{"formula": "Bi₂Rh₃La", "sg": "P2₁/m", "xc": "r²SCAN", "real relative permittivity (n² − k²) at 633 nm": -0.67, "optical dielectric constant (imaginary part, 633 nm)": 15}
{"formula": "C14H16N2NiO6", "sg": "P21/c", "xc": "r2SCAN+rVV10", "b-axis electron effective mass [m₀]": 2.2, "electron effective mass at 11° from the normal to the bc plane [m₀]": 3.3, "electron effective mass at 11° from the c axis [m₀]": 7.0}
{"formula": "Rb₂AsHCl₆", "sg": "Cm", "xc": "r2SCAN+rVV10", "E_hull [meV per atom]": 13, "cohesive energy [eV per atom]": 2.93, "ρ_calc [g/cm³]": 2.93}
{"formula": "Ga₄Pt₂La₃", "sg": "C2/m", "xc": "r²SCAN", "maximum ρλ over the transport axes [×10⁻¹⁶ Ω m²]": 55.9}